{"compound": "ordered Hg₀.₂₅Mg₀.₇₅Se₀.₇₅Te₀.₂₅", "space_group": "P3m1, trigonal", "system": "(11-20) in-plane biaxial strain of +1.2%", "method": "DFT-PBEsol", "calculated smallest direct gap [eV]": 0.373}